Simulation summary

We ran r2SCAN + T-matrix and Boltzmann transport on an As interstitial defect (As_{i}) in zincblende SiC (charge state +1, 2 unpaired electrons, free-carrier scattering neglected) (remark: this method missed its lab check on dopants that give free carriers; the defect's scattering is probably a little low; leaves out scattering by the defect's spin or reorientation; may not be converged in the phonon mesh; rough, as it's largely extrapolated to long waves) and found that its lattice thermal conductivity at 300 K (1e21 defects/cm³) is 54.2 W/(m K).